Computed values

La2Pd4CuSi3 (P-4m2) by DFT-r2SCAN → bulk elastic modulus 126 GPa
dipotassium hexafluorotitanate (P-3m1) by DFT-r2SCAN → bulk elastic modulus 34 GPa
NaNbO2 (P63/mmc) by DFT-r2SCAN → bulk elastic modulus 163 GPa
Nb2NiZn3 (P63/mmc) by DFT-r2SCAN → bulk elastic modulus 168 GPa
Zr3Sn (Pm-3m) by DFT-r2SCAN → bulk elastic modulus 105 GPa
ScHf2Pd4Si4 (Immm) by DFT-r2SCAN → bulk elastic modulus 168 GPa
La2MgIn5 (I4/mmm) by DFT-r2SCAN → bulk elastic modulus 53 GPa
Cs2TcF6 (P-3m1) by DFT-r2SCAN → bulk elastic modulus 26 GPa
Ni2HfGa (Fm-3m) by DFT-r2SCAN → bulk elastic modulus 176 GPa
Ba2FeO3F (P4/nmm) by r2SCAN+U → bulk elastic modulus 94 GPa
Mg7NiO8 (P4/mmm) by r2SCAN+U → bulk elastic modulus 171 GPa
KY2CuS4 (Cmcm) by DFT-r2SCAN → bulk elastic modulus 58 GPa
Ba3Ag2In9 (Immm) by DFT-r2SCAN → bulk elastic modulus 42 GPa
La3RhSi2 (Pnma) by DFT-r2SCAN → bulk elastic modulus 60 GPa
CrAu3 (Pm-3m) by DFT-r2SCAN → bulk elastic modulus 138 GPa
Ca6Sn2NSe (Fm-3m) by r2SCAN+rVV10 → bulk elastic modulus 48 GPa